Q: What does DFT (PBEsol) give for wolframite-type magnesium tungstate (temperature: 300, grain: 20)?
A: The κL in the highest-conductivity direction (BTE, PBEsol, 300 K) is 9.62 W m⁻¹ K⁻¹, the average κL at 300 K without isotope scattering (PBEsol, phonon BTE) is 7.01 W m⁻¹ K⁻¹, the 4ph share of the total scattering rate of heat-carrying phonons in a PBEsol phonon BTE calculation at 300 K is 5.0 %, the MFP above which phonons contribute half of κL at 300 K from the Boltzmann transport equation with PBEsol is 27.4 nm, the a-axis lattice thermal conductivity at 300 K (BTE, PBEsol) is 6.37 W m⁻¹ K⁻¹ and the lattice thermal conductivity along the b axis at 300 K from the Boltzmann transport equation with PBEsol is 4.90 W m⁻¹ K⁻¹.

Task: estimate the DFT (PBEsol) result for Sr2GeSe4 (Ama2) (temperature: 300).
Answer: κL in the highest-conductivity direction (BTE, PBEsol, 300 K) 0.59 W m⁻¹ K⁻¹, average κL at 300 K without isotope scattering (PBEsol, phonon BTE) 0.54 W m⁻¹ K⁻¹, 4ph share of the total scattering rate of heat-carrying phonons in a PBEsol phonon BTE calculation at 300 K 17.3 %, MFP above which phonons contribute half of κL at 300 K from the Boltzmann transport equation with PBEsol 4.8 nm, a-axis lattice thermal conductivity at 300 K (BTE, PBEsol) 0.51 W m⁻¹ K⁻¹ and lattice thermal conductivity along the b axis at 300 K from the Boltzmann transport equation with PBEsol 0.49 W m⁻¹ K⁻¹

Q: What does DFT (PBEsol) give for Sn₂Ga₂S₅ (Pna2₁) (temperature: 300)?
A: The κL in the highest-conductivity direction (BTE, PBEsol, 300 K) is 1.19 W m⁻¹ K⁻¹, the average κL at 300 K without isotope scattering (PBEsol, phonon BTE) is 1.05 W m⁻¹ K⁻¹, the 4ph share of the total scattering rate of heat-carrying phonons in a PBEsol phonon BTE calculation at 300 K is 11.5 %, the MFP above which phonons contribute half of κL at 300 K from the Boltzmann transport equation with PBEsol is 29.9 nm, the a-axis lattice thermal conductivity at 300 K (BTE, PBEsol) is 0.86 W m⁻¹ K⁻¹ and the lattice thermal conductivity along the b axis at 300 K from the Boltzmann transport equation with PBEsol is 1.06 W m⁻¹ K⁻¹.

Task: estimate the DFT (PBEsol) result for ordered AgIn₀.₅Ga₀.₅Te₂ (I4̄) (temperature: 300).
Answer: κL in the highest-conductivity direction (BTE, PBEsol, 300 K) 2.23 W m⁻¹ K⁻¹, average κL at 300 K without isotope scattering (PBEsol, phonon BTE) 2.24 W m⁻¹ K⁻¹, 4ph share of the total scattering rate of heat-carrying phonons in a PBEsol phonon BTE calculation at 300 K 25.2 %, MFP above which phonons contribute half of κL at 300 K from the Boltzmann transport equation with PBEsol 118.7 nm, a-axis lattice thermal conductivity at 300 K (BTE, PBEsol) 2.23 W m⁻¹ K⁻¹ and lattice thermal conductivity along the b axis at 300 K from the Boltzmann transport equation with PBEsol 2.23 W m⁻¹ K⁻¹

In the lab, CuAlTe2 (I-42d) shows a thermal conductivity of 0.032 W/(cm K) (chalcopyrite).
Task: estimate the DFT (PBEsol) result for chalcopyrite copper aluminum ditelluride (temperature: 300).
Answer: κL in the highest-conductivity direction (BTE, PBEsol, 300 K) 11.81 W m⁻¹ K⁻¹, average κL at 300 K without isotope scattering (PBEsol, phonon BTE) 12.00 W m⁻¹ K⁻¹, 4ph share of the total scattering rate of heat-carrying phonons in a PBEsol phonon BTE calculation at 300 K 18.5 %, MFP above which phonons contribute half of κL at 300 K from the Boltzmann transport equation with PBEsol 267.7 nm, a-axis lattice thermal conductivity at 300 K (BTE, PBEsol) 11.81 W m⁻¹ K⁻¹ and lattice thermal conductivity along the b axis at 300 K from the Boltzmann transport equation with PBEsol 11.81 W m⁻¹ K⁻¹

Task: estimate the DFT (PBEsol) result for Ce₄NaS₅ (I4/m) (temperature: 300) (remark: without scattering by electrons or spins; metallic, and in good metals electrons carry most of the heat; the lattice part leaves out scattering by electrons, so may be too high).
Answer: κL in the highest-conductivity direction (BTE, PBEsol, 300 K) 49.59 W m⁻¹ K⁻¹, average κL at 300 K without isotope scattering (PBEsol, phonon BTE) 36.87 W m⁻¹ K⁻¹, a-axis lattice thermal conductivity at 300 K (BTE, PBEsol) 29.60 W m⁻¹ K⁻¹, lattice thermal conductivity along the b axis at 300 K from the Boltzmann transport equation with PBEsol 29.60 W m⁻¹ K⁻¹ and κL along the c axis at 300 K from the phonon BTE with PBEsol 49.59 W m⁻¹ K⁻¹

Q: What does DFT (PBEsol) give for MgSr₂Li₄Si₂N₆ (C2/m) (temperature: 300)?
A: The κL in the highest-conductivity direction (BTE, PBEsol, 300 K) is 4.23 W m⁻¹ K⁻¹, the average κL at 300 K without isotope scattering (PBEsol, phonon BTE) is 3.24 W m⁻¹ K⁻¹, the 4ph share of the total scattering rate of heat-carrying phonons in a PBEsol phonon BTE calculation at 300 K is 9.0 %, the MFP above which phonons contribute half of κL at 300 K from the Boltzmann transport equation with PBEsol is 17.8 nm, the a-axis lattice thermal conductivity at 300 K (BTE, PBEsol) is 3.32 W m⁻¹ K⁻¹ and the lattice thermal conductivity along the b axis at 300 K from the Boltzmann transport equation with PBEsol is 2.83 W m⁻¹ K⁻¹.

Task: estimate the DFT (PBEsol) result for ordered PbSe₀.₅S₀.₅ (R3̄m) (temperature: 300).
Answer: κL in the highest-conductivity direction (BTE, PBEsol, 300 K) 1.69 W m⁻¹ K⁻¹, average κL at 300 K without isotope scattering (PBEsol, phonon BTE) 1.56 W m⁻¹ K⁻¹, 4ph share of the total scattering rate of heat-carrying phonons in a PBEsol phonon BTE calculation at 300 K 15.9 %, MFP above which phonons contribute half of κL at 300 K from the Boltzmann transport equation with PBEsol 6.3 nm, a-axis lattice thermal conductivity at 300 K (BTE, PBEsol) 1.48 W m⁻¹ K⁻¹ and lattice thermal conductivity along the b axis at 300 K from the Boltzmann transport equation with PBEsol 1.48 W m⁻¹ K⁻¹

Task: estimate the DFT (PBEsol) result for chalcopyrite SnMgP₂ (temperature: 300).
Answer: κL in the highest-conductivity direction (BTE, PBEsol, 300 K) 15.69 W m⁻¹ K⁻¹, average κL at 300 K without isotope scattering (PBEsol, phonon BTE) 15.21 W m⁻¹ K⁻¹, 4ph share of the total scattering rate of heat-carrying phonons in a PBEsol phonon BTE calculation at 300 K 10.3 %, MFP above which phonons contribute half of κL at 300 K from the Boltzmann transport equation with PBEsol 216.3 nm, a-axis lattice thermal conductivity at 300 K (BTE, PBEsol) 14.05 W m⁻¹ K⁻¹ and lattice thermal conductivity along the b axis at 300 K from the Boltzmann transport equation with PBEsol 14.05 W m⁻¹ K⁻¹

Task: estimate the DFT (PBEsol) result for AlGeO₃ (P3̄1m) (temperature: 300).
Answer: κL in the highest-conductivity direction (BTE, PBEsol, 300 K) 45.16 W m⁻¹ K⁻¹, average κL at 300 K without isotope scattering (PBEsol, phonon BTE) 40.99 W m⁻¹ K⁻¹, 4ph share of the total scattering rate of heat-carrying phonons in a PBEsol phonon BTE calculation at 300 K 2.1 %, MFP above which phonons contribute half of κL at 300 K from the Boltzmann transport equation with PBEsol 192.6 nm, a-axis lattice thermal conductivity at 300 K (BTE, PBEsol) 45.16 W m⁻¹ K⁻¹ and lattice thermal conductivity along the b axis at 300 K from the Boltzmann transport equation with PBEsol 45.16 W m⁻¹ K⁻¹

Q: What does DFT (PBEsol) give for ZnSb₂O₆ (zinc antimonate) (P4₂/mnm) (temperature: 300, grain: 50)?
A: The κL in the highest-conductivity direction (BTE, PBEsol, 300 K) is 16.42 W m⁻¹ K⁻¹, the average κL at 300 K without isotope scattering (PBEsol, phonon BTE) is 16.23 W m⁻¹ K⁻¹, the 4ph share of the total scattering rate of heat-carrying phonons in a PBEsol phonon BTE calculation at 300 K is 6.6 %, the MFP above which phonons contribute half of κL at 300 K from the Boltzmann transport equation with PBEsol is 53.8 nm, the a-axis lattice thermal conductivity at 300 K (BTE, PBEsol) is 15.66 W m⁻¹ K⁻¹ and the lattice thermal conductivity along the b axis at 300 K from the Boltzmann transport equation with PBEsol is 15.66 W m⁻¹ K⁻¹.

Q: What does DFT (PBEsol) give for Be₂CdTe₃ (Cc) (temperature: 300)?
A: The κL in the highest-conductivity direction (BTE, PBEsol, 300 K) is 8.74 W m⁻¹ K⁻¹, the average κL at 300 K without isotope scattering (PBEsol, phonon BTE) is 8.33 W m⁻¹ K⁻¹, the 4ph share of the total scattering rate of heat-carrying phonons in a PBEsol phonon BTE calculation at 300 K is 9.5 %, the MFP above which phonons contribute half of κL at 300 K from the Boltzmann transport equation with PBEsol is 262.4 nm, the a-axis lattice thermal conductivity at 300 K (BTE, PBEsol) is 8.43 W m⁻¹ K⁻¹ and the lattice thermal conductivity along the b axis at 300 K from the Boltzmann transport equation with PBEsol is 7.50 W m⁻¹ K⁻¹.

When ZnS (F-43m) is measured, the thermal conductivity is 27 W/(m K) (m-ZnS grade).
Q: What does DFT (PBEsol) give for zinc-blende ZnS (F4̄3m) (temperature: 300)?
A: The κL in the highest-conductivity direction (BTE, PBEsol, 300 K) is 40.90 W m⁻¹ K⁻¹, the average κL at 300 K without isotope scattering (PBEsol, phonon BTE) is 47.29 W m⁻¹ K⁻¹, the 4ph share of the total scattering rate of heat-carrying phonons in a PBEsol phonon BTE calculation at 300 K is 26.4 %, the MFP above which phonons contribute half of κL at 300 K from the Boltzmann transport equation with PBEsol is 368.0 nm, the a-axis lattice thermal conductivity at 300 K (BTE, PBEsol) is 40.90 W m⁻¹ K⁻¹ and the lattice thermal conductivity along the b axis at 300 K from the Boltzmann transport equation with PBEsol is 40.90 W m⁻¹ K⁻¹.

Task: estimate the DFT (PBEsol) result for antiperovskite BiSr₃N (temperature: 300).
Answer: κL in the highest-conductivity direction (BTE, PBEsol, 300 K) 2.92 W m⁻¹ K⁻¹, average κL at 300 K without isotope scattering (PBEsol, phonon BTE) 2.93 W m⁻¹ K⁻¹, 4ph share of the total scattering rate of heat-carrying phonons in a PBEsol phonon BTE calculation at 300 K 15.0 %, MFP above which phonons contribute half of κL at 300 K from the Boltzmann transport equation with PBEsol 6.9 nm, a-axis lattice thermal conductivity at 300 K (BTE, PBEsol) 2.92 W m⁻¹ K⁻¹ and lattice thermal conductivity along the b axis at 300 K from the Boltzmann transport equation with PBEsol 2.92 W m⁻¹ K⁻¹

Q: What does DFT (PBEsol) give for Cd₂HgCaSe₄ (I4̄2m) (temperature: 300)?
A: The κL in the highest-conductivity direction (BTE, PBEsol, 300 K) is 0.83 W m⁻¹ K⁻¹, the average κL at 300 K without isotope scattering (PBEsol, phonon BTE) is 0.81 W m⁻¹ K⁻¹, the 4ph share of the total scattering rate of heat-carrying phonons in a PBEsol phonon BTE calculation at 300 K is 32.4 %, the MFP above which phonons contribute half of κL at 300 K from the Boltzmann transport equation with PBEsol is 13.8 nm, the a-axis lattice thermal conductivity at 300 K (BTE, PBEsol) is 0.83 W m⁻¹ K⁻¹ and the lattice thermal conductivity along the b axis at 300 K from the Boltzmann transport equation with PBEsol is 0.83 W m⁻¹ K⁻¹.

Measurements on TiO2 (tetragonal) find a thermal conductivity of 8.4 W/(m K) (single crystal, in the basal plane, 298 K).
Task: estimate the DFT (PBEsol) result for cotunnite-type titanium dioxide (Pnma) (temperature: 300).
Answer: κL in the highest-conductivity direction (BTE, PBEsol, 300 K) 6.76 W m⁻¹ K⁻¹, average κL at 300 K without isotope scattering (PBEsol, phonon BTE) 5.96 W m⁻¹ K⁻¹, 4ph share of the total scattering rate of heat-carrying phonons in a PBEsol phonon BTE calculation at 300 K 13.0 %, MFP above which phonons contribute half of κL at 300 K from the Boltzmann transport equation with PBEsol 4.0 nm, a-axis lattice thermal conductivity at 300 K (BTE, PBEsol) 6.76 W m⁻¹ K⁻¹ and lattice thermal conductivity along the b axis at 300 K from the Boltzmann transport equation with PBEsol 6.34 W m⁻¹ K⁻¹